Computed values

Q: What does r²SCAN+rVV10 give for MoVP2Cl2 (P-6m2)?
A: The formation energy is -0.21 eV per atom.

Q: What does DFT-PBEsol give for PbLaFe2O6 (R32)?
A: The formation energy is -1.90 eV per atom.

As measured, SiS2 (Ibam) has a formation enthalpy of -0.8658 eV/atom (298 K).
Task: estimate the SevenNet-l3i5 (machine-learned potential) result for HP3-SiS2.
Answer: formation energy -0.64 eV per atom

Task: estimate the rVV10 result for SrCeNiO4 (strontium cerium nickel oxide) (I4mm) (remark: doubtful: it includes the strain energy of another functional's geometry).
Answer: formation energy -2.62 eV per atom